Calculated properties

Calculations on Sr2CoSn2O7 (P-421m) with PBE+U yield a maximum spin magnetic moment on a single atom of 2.670 μB.

Calculations on MgZn5O6 (R3, no. 146) with PBE yield a calculated band gap Eg of 1.16 eV.